Calculated properties

We ran RPBE on rescaled r2SCAN geometries on an O<sub>i</sub> center in tungsten carbide (WC) (P-6m2, no. 187) (p(H<sub>2</sub>O) = p(H<sub>2</sub>) = 1 bar, assuming no compound formation) (remark: not checked against measurements) and found that its log₁₀ c<sub>eq</sub> (dissolved O atoms per host atom, T = 100 °C) is -66.6, its log₁₀ c<sub>eq</sub> (dissolved O atoms per host atom, T = 400 °C) is -38.2 and its log₁₀ c<sub>eq</sub> (dissolved O atoms per host atom, T = 800 °C) is -24.9.
When dissociative ionization of gas-phase TaHCl by electron impact to give TaCl⁺ + H + 2e⁻ is calculated with CCSD(T)//ωB97X-D3(BJ) (remark: not checked against measurements; a ground state's spin is unsure), the thermochemical threshold at 0 K is 10.34 eV.
We ran r2SCAN with HSE06 band edges on a Cu<sub>Si</sub> center in 4H-silicon carbide (P6<sub>3</sub>mc, no. 186) (site 2b, first coordination shell 4 × C, average site–C distance 1.89 Å) (remark: such peaks were too low in GaN; this method missed its lab check on levels) and found that its luminescence band maximum for radiative capture of an electron by the defect with charge 0 is 1.38 eV.
When NiCp2 adsorbed on Ni(111) is calculated with optB88-vdW//rev-vdW-DF2 (remark: the same calculation in rev-vdW-DF2 missed its lab check on binding energies), the Gibbs free energy change on adsorption (harmonic) at 200 °C and 10 Pa is -0.36 eV, the Gibbs free energy change on adsorption (harmonic) at 300 °C and 10 Pa is -0.09 eV and the Gibbs free energy change on adsorption (harmonic) at 400 °C and 10 Pa is 0.17 eV.
We ran optB88-vdW//rev-vdW-DF2 on the reaction H2* → 2 H* on Ir(111) precovered with 1.2 (MeCp) per nm² (1.61 nm² surface supercell) (remark: the same calculation in rev-vdW-DF2 missed its lab check on clean surfaces' barriers; a stray imaginary mode, so a lower structure may lie near; the saddle is mainly another motion than the bond's breaking; the clean surface's cell may differ in width; the clean surface's value is doubtful) and found that its ΔΔE_TS (covered − clean, each vs. gas phase) is 0.04 eV.
We ran r2SCAN+rVV10 on β-Si<sub>3</sub>N<sub>4</sub>(10-10) after adsorption of 6.0 chlorine atoms per nm² on the clean surface (surface unit cell of 1.32 nm²) (remark: a rebuilt layer, which a real surface needn't reach) and found that its back-bond scission count per cell is 3.
We ran HSE on Sr on Ti's site in rutile TiO2 (P42/mnm) and found that its minimum Sr–O interatomic distance in charge state 0 is 2.22 angstrom, its displacement of Sr from the lattice site in charge state 0 is 0.50 angstrom, its minimum Sr–O interatomic distance in charge state -1 is 2.26 angstrom, its displacement of Sr from the lattice site in charge state -1 is 0.37 angstrom, its minimum Sr–O interatomic distance in charge state -2 is 2.25 angstrom and its displacement of Sr from the lattice site in charge state -2 is 0.20 angstrom.
We ran RPBE//rev-vdW-DF2 on SiCl<sub>3</sub>OH* → SiCl<sub>2</sub>OH* + Cl* on the Si-terminated tetragonal WSi<sub>2</sub>(112) surface (remark: not checked against measurements) and found that its surface reaction energy ΔE, each adsorbate in its own cell is -0.93 eV.
We ran transition-state theory on rev-vdW-DF2//r2SCAN+rVV10 on the reaction O-H* + Hf(NMe2)4 → O-Hf(NMe2)3* + HNMe2 (with further changes of bonds; Hf(NMe2)4 = tetrakis(dimethylamido)hafnium) on TiN(111) terminated by a full O overlayer where the next N plane would sit, with one H per three O (0.93 nm² slab cell, gas phase at 10 Pa) (remark: this method missed its lab check on sticking probabilities; a lower, reacted state exists; an upper limit; no saddle was found) and found that its lg of the reactive collision probability at the surface at 250 °C is 0.0.
When the gas-phase ion-pair formation e⁻ + Si2H5(NiPr2) → SiH3SiH2NCH(CH3)2⁺ (rearranged) + iPr⁻ + e⁻ (parent molecule: (diisopropylamino)disilane) is calculated with B2GP-PLYP-D3(BJ)//ωB97X-D3(BJ) (remark: not checked against measurements), the thermochemical threshold at 0 K is 8.27 eV.
We ran PBEsol ΔSCF on r2SCAN+rVV10 geometries on a Cl atom (in AlClHO; bonded to Al; accepting an H bond from O) of the adsorbed product of the step O-AlCl2* + H2O → O-AlCl(OH)* + HCl (earlier: AlCl3 monomer binds at O-H and loses Cl as HCl) on hydroxylated α-Al2O3(0001), with 15.3 bridging OH per nm² (coverage 0.73 per nm²) (remark: not checked against measurements; the product may have lower forms) and found that its Cl 2p3/2 core-level shift (CLS) from the line of Cl bound to Al in gas-phase AlCl<sub>3</sub> is -3.94 eV.
When the gas-phase dissociative electron attachment e⁻ + ZrF4(NMe3) → ZrF4⁻ + NMe3 is calculated with B2GP-PLYP-D3(BJ)//ωB97X-D3(BJ) (remark: not checked against measurements), the thermochemical threshold at 0 K is 0.70 eV.
We ran PBEsol + transition-state theory with r2SCAN vibrations on Ni_Si–V_Si defect complex in nickel monosilicide (NiSi) (Pnma, no. 62) (remark: the same calculation in r2SCAN missed its lab check on diffusion in compounds; its lowest form is Ni vacancy plus 2 × Ni on Si's site; a lower path may exist) and found that its log₁₀ of the defect's own diffusivity parallel to c (cm²/s, not multiplied by defect concentration) at 300 °C is -17.3.
When Ga,Sc-codoped polar orthorhombic (Pca2_1) Hf<sub>0.5</sub>Zr<sub>0.5</sub>O<sub>2</sub> with Ga on 6.25% and Sc on 6.25% of the cation sites and compensating vacancies on 3.12% of the O sites (at zero stress, one Hf<sub>14</sub>Zr<sub>14</sub>Ga<sub>2</sub>Sc<sub>2</sub>O<sub>62</sub> SQS realization, spatially uniform switching, roles of polar and spacer layers exchanged) is calculated with HSE06 on r2SCAN+rVV10 geometries (remark: a more distorted form of the stress-free polar phase is lower), the calculated VBM–CBM gap (at the transition state) is 4.57 eV.
We ran ωB97X-D3(BJ) on gaseous FeCpEt(CO)⁻ (doublet, rearranged, anion of: carbonyl(cyclopentadienyl)(ethyl)iron) and found that its energy of zero-point vibrations is 4.237 eV.
When the aqueous cleavage of the Ge-Si bond of GeH3-SiH3 (a cluster model of SiGe) by HF2⁻ (3 further explicit waters, etchant at 1 mol/L, direct path with no adduct) is calculated with DLPNO-CCSD(T)/CBS//B3LYP-D4 plus ωB97M-V/SMD solvation (remark: this method missed its lab check; ωB97M-V's barriers for Ge and SiGe are far above those from measured etch rates), the maximum Gibbs energy rise from the reactants or any minimum to a later transition state at 25 °C is 175.9 kJ/mol and the log10(k<sub>Eyring</sub>/s⁻¹) per bond at 25 °C with 1 mol/L etchant is -18.0.